compound; case; theory; remark; quadrupole interaction constant C_Q of the ⁷¹Ga nucleus [MHz]; asymmetry parameter η of the electric field gradient tensor
reduced-density amorphous InGaZnO4 (ρ = 5.53 g cm⁻³); "Ga atom (bonded to 4 O; 3.13 Å from the defect) at interstitial H (charge -1; as a hydroxyl; nearest metals In at 2.6 Å, In at 2.7 Å, In at 2.9 Å, Ga at 3.1 Å and In at 3.3 Å)"; r2SCAN; "such values missed their lab check; a learned potential made the glass; metals trap two of the electrons, and in HSE06 such forms are almost never as stable as charge +1"; 15.8; 0.58